First-principles data

Calculations on polar Pca2₁ Hf₀.₅Zr₀.₅O₂ containing Pr on 6.25% of cation sites together with compensating O-site vacancies on 1.56% of O sites (no applied stress, one quasirandom Hf₁₅Zr₁₅Pr₂O₆₃ supercell, lowest-energy route found for polarity inversion of 32 f.u., path unconstrained) with DFT-LDA (remark: not checked against measurements) yield an activation barrier for ferroelectric switching of 41.0 meV per formula unit.